{"compound": "LaTaO4", "space_group": "I41/amd, #141", "method": "HSE06", "calculated Eg (direct) [eV]": 6.15, "calculated Eg (with SOC) [eV]": 6.07}
{"compound": "MgPt3TlSb", "space_group": "P63/mmc, #194", "method": "r²SCAN+rVV10", "density ρ [g/cm3]": 12.78, "energy above the lowest-energy combination of other phases [meV atom⁻¹]": 87, "atomization energy per atom [eV atom⁻¹]": 4.66, "Fermi-level density of states [per eV per atom]": 0.32}